| Crystal | Case | Functional | Remark | Log10 of the equilibrium fractional coverage by the intact molecule, ignoring reactions (250 °C) |
|---|---|---|---|---|
| bare TiN(100) | bis(ethylcyclopentadienyl)ruthenium adsorbed on a full inhibitor layer of diethyl sulfide (bound by Et2S → C2H5S* + C2H5*; 2.2 per nm²), 1.78 nm² cell, gas at 10 Pa | transition-state theory on r²SCAN+rVV10 | not checked against measurements; with estimated vibrations | -7.3 |
| clean W(110) surface | (tert-butylimido)tris(dimethylamido)tantalum adsorbed on a full inhibitor layer of aniline (bound by aniline → C6H6N* + ½ H2; 2.7 per nm²), less one molecule per cell,, 1.48 nm² slab cell, gas phase at 10 Pa | transition-state theory on optB88-vdW//r²SCAN+rVV10 | not checked against measurements; its electronic state is in doubt; with estimated vibrations | -4.2 |
| clean Ru(0001) surface | trihydrido(trimethylamine)aluminium adsorbed on a full inhibitor layer of butanethiol (bound by BuSH → C4H9S* + ½ H2; 5.7 per nm²), 1.57 nm² slab cell, gas phase at 10 Pa | transition-state theory on optB88-vdW//r²SCAN+rVV10 | not checked against measurements; with estimated vibrations | -9.0 |
| clean Cu(111) surface | H2O adsorbed on a full inhibitor layer of 1-hexyne (bound by BuCCH → C6H9* + ½ H2; 6.1 per nm²), 1.48 nm² slab cell, gas phase at 10 Pa | transition-state theory on optB88-vdW//r²SCAN+rVV10 | r2SCAN+rVV10 missed its lab check on layers' densities and losses; includes a rearrangement of the surface | -10.7 |
| OH-terminated amorphous SiO2 (4.1 OH nm⁻²) | HfCl4 adsorbed on a full inhibitor layer of (dimethylamino)dimethyl(3,3,3-trifluoropropyl)silane (bound by SiMe2(C2H4CF3)(NMe2) + H* → SiC5H10F3* + C2H7N; 2.1 per nm²), 1.45 nm² slab cell, gas phase at 10 Pa | transition-state theory on rev-vdW-DF2//r²SCAN+rVV10 | not checked against measurements; one patch of a glass that a learned potential made; the slab has a lower form; with estimated vibrations | -9.3 |
| OH-terminated amorphous HfO2 (6.7 OH nm⁻²) | (cyclopentadienyl)tris(dimethylamido)zirconium adsorbed on a full inhibitor layer of aniline (bound by aniline + OH* → C6H6N* + H2O; 4.2 per nm²), 1.19 nm² slab cell, gas phase at 10 Pa | transition-state theory on optB88-vdW//r²SCAN+rVV10 | not checked against measurements; one patch of a glass that a learned potential made; with estimated vibrations | -6.8 |
| Mo(110)-(2×1)-O (0.5 ML, threefold hollow sites) | HfCl4 adsorbed on a full inhibitor layer of butanethiol (bound by BuSH → C4H9S* + ½ H2; 5.0 per nm²), less one molecule per cell,, 1.82 nm² slab cell, gas phase at 10 Pa | transition-state theory on optB88-vdW//r²SCAN+rVV10 | not checked against measurements; the reference layer relaxed to a lower form; with estimated vibrations | -7.9 |